First-principles data

* sapphire (Al2O3), N_O, defect charge -1, C2 point symmetry: RPBE at r2SCAN's lattice mean distance from N to 4 Al neighbours (for the defect's N) 1.852 Å
* clean Cu(111), reaction C6H13S* + H2 → HexSH + H* at a full inhibitor layer of hexanethiol (bound by HexSH → C6H13S* + ½ H2; 6.1 per nm²), 1.48 nm² periodic slab, gas held at 10 Pa: transition-state theory on rev-vdW-DF2//r2SCAN+rVV10 (remark: r2SCAN+rVV10 missed its lab check on layers' densities and losses) Arrhenius activation energy of desorption of the gaseous product (250 °C) 1.07 eV, log10 of the rate constant of desorption of the gaseous product in s⁻¹ (250 °C) 9.2
* Si22C22O33H66 supercell representing low-k OSG (SiCOH) with one terminal methyl per Si, reaction Si-O + H2 → Si-H + H-O of one molecule with one Si-O bond, single site chosen for a low-energy transition state: bond length 1.64 Å, Si under attack with 2 O and 2 C neighbors, departing O with 2 Si neighbors and a bond angle of 137°: PBE0-D3(BJ) on r2SCAN+rVV10 geometries (remark: the same calculation in r2SCAN+rVV10 missed its lab check on reaction energies; the glass is a bond-switching model) reaction energy (from the free gas and the empty glass, negative if favourable) 1.25 eV
* amorphous In-Ga-Zn oxide (In:Ga:Zn = 3:2:1), In atom (bonded to 4 O; to 5 O without the defect; 2.63 Å from the defect) at an O vacancy (charge 0; the missing O was bonded to 2 In, 1 Ga and 1 Zn; nearest metals Zn at 1.7 Å, Ga at 1.7 Å, In at 2.6 Å, In at 3.0 Å and In at 3.7 Å): r²SCAN (remark: such values missed their lab check, which had only other elements; a learned potential made the glass) quadrupole coupling C_Q of ¹¹⁵In -382 MHz, field-gradient asymmetry η 0.13
* CH3NHCCH2* dissociation to CH2CNHCH2* + H* at the (111) surface of nickel: rev-vdW-DF2 (remark: not checked against measurements) reaction energy (each species adsorbed separately) 0.03 eV
* gaseous TaF4(NH2), name: amidotetrafluorotantalum: ωB97M-V//ωB97X-D3(BJ) N 2p share of the orbital emptied by vertical ionization 84 %, Ta 5d share of the orbital emptied by vertical ionization 8 %, F 2p share of the orbital emptied by vertical ionization 6 %, root-mean-square radius of the orbital emptied by vertical ionization 1.3 Å
* clean Ru(0001), reaction OMe* → H2C=O* + H* (ligand's decomposition on a metal; following MeOH → OMe* + H), surface supercell of 1.01 nm²: rev-vdW-DF2//r2SCAN+rVV10 activation barrier 0.72 eV, reverse barrier 0.71 eV
* the aqueous cleavage of the Si-N bond of Si(NHSiH3)3-NH2 (a cluster model of silicon nitride) by water (helped by acetic acid), 3 further explicit waters, etchant at 1 mol/L, associative path: ωB97M-V/SMD//B3LYP-D4 (remark: this method missed its lab check; ωB97M-V's Si-N barriers are far below those from measured etch rates) gas-phase electronic part of the Gibbs energy barrier at 25 °C 69.9 kJ/mol, continuum solvation part of the Gibbs energy barrier at 25 °C -46.9 kJ/mol, zero-point part of the Gibbs energy barrier at 25 °C 7.5 kJ/mol, thermal enthalpy part of the Gibbs energy barrier at 25 °C -5.6 kJ/mol, entropic (-TΔS) part of the Gibbs energy barrier at 25 °C 14.4 kJ/mol
* gas-phase ion-pair formation e⁻ + BCl(NEt2) → BCl⁻ + NEt2⁺ (rearranged) + e⁻: PBE0-D3(BJ)//ωB97X-D3(BJ) (remark: not checked against measurements) thermochemical threshold energy at 0 K 8.89 eV
* hydroxylated monoclinic HfO2(-111), with 2.3 terminal OH and 2.3 bridging OH per nm², surface Hf atom (bonded to 5 O, and to O of the adsorbate; 1.6 Å below the adsorbate-free surface's top heavy atom) beside intact adsorbed CF3COOH, coverage 0.76 per nm²: HSE06 ΔSCF on r2SCAN+rVV10 geometries (remark: its lab check passed, but had no case like this; at best metastable, as a reacted form is lower; a bond of the surface opens; less sure for a transition metal in a compound) core-level Hf 4f7/2 binding-energy shift (relative to the substrate's own line) -0.03 eV
* R3m phase of InGaZnO4 with niobium impurities occupying 6.25% of the gallium lattice sites (7.7×10²⁰ per cm³), layered Ga/Zn ordering, periodically repeated neutral impurities of Cs symmetry, r2SCAN lattice of the pure host crystal, spin-orbit coupling not included: TASK on r2SCAN geometries (remark: not checked against measurements; another form is close in energy, and other methods may prefer it) Fermi level above the conduction band edge 0.897 eV
* Σ19 (532)[-111] symmetric tilt grain boundary in CsCl-type IrAl: r²SCAN (remark: not checked against measurements) grain boundary energy 1.253 J/m², excess volume per area 0.34 Å
* 4H-SiC in P63mc, Be on Si's site, on the hexagonal site of Si, net spin 1 μB at charge -1 and 0 μB at charge -2: HSE (remark: such values missed their lab check) relaxation energy (charge -1, from the geometry of charge -2) 0.50 eV, Huang Rhys factor (charge -1, from the geometry of charge -2) 8.4, effective phonon energy (charge -1, along the -1/-2 configuration coordinate) 54 meV, relaxation energy (charge -2, from the geometry of charge -1) 0.73 eV, Huang Rhys factor (charge -2, from the geometry of charge -1) 9.4, effective phonon energy (charge -2, along the -1/-2 configuration coordinate) 74 meV
* Au atom inserted into amorphous WN, geometry-optimized from the largest cavities, site average: PBEsol on r2SCAN geometries (remark: not checked against measurements; a learned potential made the glass; the glass settled further at some sites) solution energy (against bulk Au) 0.88 eV
* a-SiO2 (4.1 OH/nm²), reaction O-H* + Ru(EtCp)(NC4H4) → O-Ru(EtCp)* + pyrrole (Ru(EtCp)(NC4H4) = (ethylcyclopentadienyl)(pyrrolyl)ruthenium) at a full inhibitor layer of bis(dimethylamino)dimethylsilane (bound by SiMe2(NMe2)2 + H* → SiC4H12N* + C2H7N; 2.1 per nm²), 1.45 nm² periodic slab, gas held at 10 Pa: transition-state theory on optB88-vdW//r2SCAN+rVV10 (remark: not checked against measurements; no saddle was found; one patch of a glass that a learned potential made; the products lie above the transition state; the slab has a lower form; with estimated vibrations) log10 of the reaction probability per collision (250 °C) -10.0
* NH2-functionalized Si(100)-(2×1) with one NH2/H pair on each dimer, identically oriented throughout the row, reaction N-H* + AlMe3 → N-AlMe2* + CH4 (first ligand exchange), simulation cell of area 1.18 nm²: RPBE//r2SCAN+rVV10 (remark: r2SCAN+rVV10 missed its lab check on barriers) activation barrier (from the adsorbed state) 0.95 eV, transition-state energy (relative to the separated reactants) 0.65 eV, reverse barrier (from the adsorbed products) 1.33 eV
* Ni2Si(110) surface in Pnma, outer planes as cut: Si/Ni/Ni/Ni at depths of 0.0/0.1/0.5/0.8 Å, axes: 5.0 × 3.7 × 7.0 Å: optB88-vdW//rev-vdW-DF2 (remark: not checked against measurements) work function 5.06 eV [experiment: Ni2Si (Pnma): work function 4.79 eV (polycrystal)]
* wurtzite InN, Sn_In, in the q = +1 charge state: GGA-PBEsol (remark: the host's gap nearly or wholly closes in this functional) on-site force constant of Sn (softest direction) 19.0 eV/Å², on-site force constant of Sn (intermediate direction) 19.8 eV/Å², on-site force constant of Sn (stiffest direction) 19.8 eV/Å²
* non-crystalline SiBCN with 8 atom % H (represented by Si28B24N54C8H10), one CO2 molecule, deepest energy well in a single cell, centered 3.12 Å from the closest atom of the undisturbed matrix, with a closest contact of 2.53 Å between O and H: PBE0-D3(BJ) on r2SCAN+rVV10 geometries (remark: not checked against measurements; the glass is a bond-switching model; for the intact gas, which may also react with the glass) solution energy (from the free gas, negative if bound) -0.58 eV
* gas-phase reaction Ru(acac)3 → Ru(acac)2(CH3) + CH3C(O)CHCO, acac: acetylacetonate: r2SCAN-D4//PBE0-D3(BJ) (remark: not checked against measurements) reaction enthalpy at 298 K 240.8 kJ/mol
* amorphous InGaZnO4 (cooled at 3 K/ps), Ga atom (bonded to 5 O at 1.87 to 2.13 Å), defect-free, quenched sample 8: r²SCAN (remark: such values missed their lab check; a learned potential made the glass) quadrupole coupling C_Q of ⁷¹Ga 12.6 MHz, field-gradient asymmetry η 0.28
* H⁺ attached to O at the 180° (010) DW in polar o-phase Hf0.5Zr0.5O2 (Pca2_1), cation layers stacked alternately along c, same tetragonal pattern and aligned polar layers across the wall, defect (q = +1) at nonpolar parent site (0.25, 0.75, 0.25), O site of coordination number 3, one defect for every 53 Å² of wall: r2SCAN+rVV10 (remark: not checked against measurements; the proton changes its anion as the wall passes; a lower form on the path isn't counted; uncorrected for its images' field, which can attract the wall) binding energy to the wall (positive if they attract) -0.004 eV
* gaseous Se(NH2)2, name: diamidoselenium: ωB97M-V//ωB97X-D3(BJ) (remark: the ion is at best metastable) Se 4p share of the extra electron's orbital in the relaxed anion 47 %, N 2p share of the extra electron's orbital in the relaxed anion 43 %, Se 4s share of the extra electron's orbital in the relaxed anion 4 %, root-mean-square radius of the extra electron's orbital in the relaxed anion 2.1 Å
* O vacancy near the interface of orthorhombic Hf0.5Zr0.5O2(100) on amorphous SiO2, d = 5.7 Å from interface 2 into the orthorhombic Hf0.5Zr0.5O2 layer, nearest neighbours 2 Hf, 1 Zr: HSE (remark: one site in one model; a metastable level; this method missed its lab check) vertical level above valence band of orthorhombic Hf0.5Zr0.5O2 (charge -1 to -2) 5.68 eV, relaxation energy after the vertical transition (charge -1 to -2) 0.75 eV, vertical level above valence band of orthorhombic Hf0.5Zr0.5O2 (charge -2 to -1) 4.15 eV, relaxation energy after the vertical transition (charge -2 to -1) 0.79 eV, mass-weighted displacement ΔQ between the charge states (-1/-2) 2.8 amu^½ Å
* the reaction NH2* → NH* + H* on Si-terminated ZrSi2(021) (axes c < a < b): harmonic transition-state theory on optB88-vdW//rev-vdW-DF2 (remark: the same calculation in rev-vdW-DF2 missed its lab check on barriers) log10 of the forward rate constant in s⁻¹ (200 °C) 1.0, log10 of the forward rate constant in s⁻¹ (300 °C) 3.1, log10 of the forward rate constant in s⁻¹ (400 °C) 4.5, log10 of the backward rate constant in s⁻¹ (300 °C, per site at unit coverages) 0.9
* aqueous conversion of [Hf(C2H3O2)(OH)5]²⁻ (pentagonal bipyramidal, singlet, ligand bound by 2 carboxyl O) to [Hf(C2H3O2)(OH)5]²⁻ (octahedral, singlet, ligand bound by 1 carboxyl O), ligand, in any protonation state: acetate: ωB97M-V/SMD//B3LYP-D4 with 12 explicit outer waters and a learned potential's vibrations (remark: not checked against measurements; unsure by about 10 kJ/mol) standard Gibbs energy change at 25 °C 34.0 kJ/mol
* samarium-doped tetragonal HfO2 (space group P42/nmc) with Sm on 18.8% of its cation sites and compensating vacancies on 4.69% of its O sites, zero pressure, one Hf26Sm6O61 SQS: HSE (remark: the same calculation in r2SCAN+rVV10 missed its lab check; the tetragonal cell is distorted, and is tetragonal only on average; the cell is held, and may deform if free; nearer to cubic than to tetragonal) mean static permittivity (at fixed strain) 28.8, lowest principal static permittivity (at fixed strain) 25.2, middle principal static permittivity (at fixed strain) 29.0, highest principal static permittivity (at fixed strain) 32.2
* gas-phase dissociative ionization e⁻ + RhCp(C2Me2)(CO) → RhCp(CO)⁺ + MeC≡CMe + 2 e⁻, C2Me2: 2-butyne: ωB97M-V//ωB97X-D3(BJ) (remark: not checked against measurements) thermochemical threshold energy at 0 K 8.49 eV
* amorphous SiO2 on amorphous InGaZnO4, Si atom (bonded to 4 O at 1.57 to 1.70 Å; 2.1 Å from the defect's centre; 1.2 Å into the amorphous SiO2 from the interface) at an O vacancy with added 2 H (charge +4; 0.8 Å into the amorphous SiO2 from the interface) in a stack: r2SCAN ΔSCF on HSE06 geometries (remark: atoms' shifts narrowly missed their lab check; one small model of the interface; includes a wider rearrangement of the stack; the passivant doesn't stay bonded at the defect; the frozen core made Si's shifts 12% too large in test molecules) core-level Si 2p binding-energy shift (relative to the same atom without the defect) 1.50 eV
* Si3N4, N primary knock-on atom (PKA), β-Si3N4, PKA on a threefold axis and bonded to 3 Si, 182-atom supercell, 0 K, recoil away from one neighbor and ~3° off that bond axis, 58° from the direction to a bonded neighbor, 92° from the c axis, impact parameter 1.2 Å with the N atom 2.5 Å ahead, single trajectory, PKA energy 17.2 eV: r2SCAN molecular dynamics distance of the struck atom from its site (at 292.62 fs) 2.91 Å
* C14 Laves phase Ag2K, at the r2SCAN equilibrium geometry: r2SCAN + Boltzmann transport with a constant relaxation time (remark: this method missed its lab check on Hall coefficients for a constant mean free path) ordinary weak-field Hall coefficient at 295 K (negative if electron-like) (field along a) -1.43 ×10⁻¹⁰ m³/C, ordinary weak-field Hall coefficient at 295 K (negative if electron-like) (field along c) -2.71 ×10⁻¹⁰ m³/C, ordinary weak-field Hall coefficient at 295 K (negative if electron-like) (averaged over directions) -1.85 ×10⁻¹⁰ m³/C
* substitutional F on the O site in amorphous Ga-Zn-O (Ga:Zn = 2:1), at the position of a host O atom formerly bound to Ga (1.87 Å), Ga (1.90 Å) and Ga (1.94 Å): HSE06 (relaxed in HSE06) (remark: a learned potential made the glass; not checked against measurements; one site in one model) reaction energy of filling the O vacancy (negative if favourable) (from ½F2, charge 0 when empty and +1 when filled, Fermi level at the conduction band minimum) -3.40 eV, reaction energy of filling the O vacancy (negative if favourable) (from ½F2, charge +2 when empty and +1 when filled, Fermi level at the conduction band minimum) -4.76 eV